Calculated properties

Ge4SSe2Te (#8) by PET-OMat-S (machine-learned potential) → lowest zone-center optical phonon frequency (negative if imaginary) 47.21 cm^-1
AgGeZr (#139), uniaxial strain ∥ [110]: +0.5% by GGA-PBE → density of states within about 0.2 eV of the Fermi energy 0.286 states/eV per atom
HfO6RuSr2 (#123) by MACE-MPA-0 (machine-learned potential) (remark: not the ground state) → lowest zone-center optical phonon frequency (negative if imaginary) -36.43 cm^-1
CsRbSnF6 (P3m1), -1% biaxial strain in the (10-10) plane by PBE0@PBE → calculated minimum direct band gap 8.630 eV
Cl5Mg4P (#189) by PET-OMAD-S (machine-learned potential) → V/N 24.1 A^3/atom
AlIn2N3 (#71), same cell size and shape as Sc2AlN3 by GGA-PBEsol → Debye characteristic temperature from elastic data 674.0 K
Mo3S6Se2Ti, atomically thin sheet by HSE (remark: doubtful: the step to a band edge, which was taken from another method's bands, may not hold here) → ionisation energy 6.11 eV
Cl6Na2Ti (#225) by GGA-PBEsol → formation energy per atom -1.66 eV per atom
CsVBr3 (P63/mmc), +1.5% biaxial strain in the (10-10) plane by HSE06+D3(BJ) (remark: not the ground state) → magnetization M 0.60 μ_B/atom
Co3Ni3Ru2 (#115), same cell size and shape as Fe2Co3Ni3 by GGA-PBEsol → density of states within about 0.2 eV of the Fermi energy 1.488 states/eV per atom, spin polarisation near the Fermi level -6.91 %, highest spin magnetic moment among all atomic sites 1.058 Bohr magnetons
L12 HfRh3 by r²SCAN+SOC → density of states within about 0.2 eV of the Fermi energy 0.821 states/eV per atom, mean Fermi velocity ⟨vF⟩ 4.529 10⁵ m/s
BP2Sc (#12) by GGA-PBE → V/N 14.8 A^3/atom